Computed values

wurtzite zinc oxide, substitutional Re impurity at the Zn site, net spin 2 μB at charge +3 and 3 μB at charge +2; HSE06 + one-dimensional multiphonon theory (remark: from an extrapolated curve; near or past the s-wave limit, so it only shows fast capture; such values missed their lab check badly, and real capture can be far faster); σn (direct multiphonon, 450 K, q = +3): 8.1e-14 cm²